## IrCl(CO)₃* → Ir(CO)₃* + Cl* on Ir(111) precovered with 5.8 CH₃/nm², surface cell area 1.03 nm²
RPBE//rev-vdW-DF2 results
remark: an adsorbed state may be short-lived; no saddle, as the path falls straight to the products; the reactant is unbound in this method, so this means little
ΔE_max of the proposed path vs. adsorbed reactant: 0.16 eV